We ran DFT-HSE06 on Cs4Na2Li2Te3Se (Fmm2) (remark: doubtful: it includes the strain energy of another functional's geometry) and found that its E_mix (ref. Cs2NaLiTe2 and Cs2NaLiSe2, both P-4m2) is 7.051 meV atom⁻¹.